DFT results

β-SeO2 (Pmc21)
functional: r2SCAN+rVV10
E_f: -0.75 eV atom⁻¹
measured: SeO2 (P42/mbc): formation enthalpy = -225.4 kJ/mol (298 K)